Task: estimate the transition-state theory on r2SCAN+rVV10 result for Mo(CO)6 adsorbed on a full inhibitor layer of ethanethiol (bound by EtSH → C2H5S* + ½ H2; 6.1 per nm²) on bare W(110) slab (1.48 nm² cell, gas at 10 Pa) (remark: not checked against measurements; with estimated vibrations).
Answer: log10 of the equilibrium fractional coverage by the intact molecule, ignoring reactions (250 °C) -9.9